At the PBEsol (partly with r2SCAN force constants) + T-matrix and Boltzmann transport level, substitutional potassium on the silicon site (K_{Si}) in 4H-SiC in No. 186 (orientation-averaged, quasicubic silicon position in the 4H lattice, net charge +1, 2 unpaired e⁻, defect conc. 1 x 10^20 cm^-3, free-carrier scattering not included) (remark: the same calculation in r2SCAN missed its lab check on dopants that give free carriers; the defect's scattering is probably a little low; leaves out scattering by the defect's spin or reorientation; from a small supercell, whose images affect the defect strongly) shows a reduction of the lattice thermal conductivity at 300 K of 72 % and an added thermal resistivity at 300 K of 5.9 m K/kW.